First-principles data

At the PET-OMat-S (machine-learned potential) level, YScS3 (space group Cmcm, no. 63) shows a V/N of 21 A^3/atom.

According to PBEsol, a tantalum-on-platinum substitution in fluorite-type PtSn2 (space group Fm-3m, no. 225) (sublattice concentration 1/8) (remark: doubtful) has a ΔE_sub of 2.8 eV.